Computed values

At the DFT (PBEsol) level, the Σ = 5 (210) symmetric tilt boundary about [001] in fcc copper decorated with substitutional phosphorus (one P atom per 0.14 nm² of boundary, pulled along its normal at 0 K with the lateral lattice held, 30-site bicrystal 3.6 Å across at its narrowest with boundaries 12 Å apart) (remark: not checked against measurements) shows a segregation-induced change in ideal GB tensile strength relative to the clean GB of -23.2 %.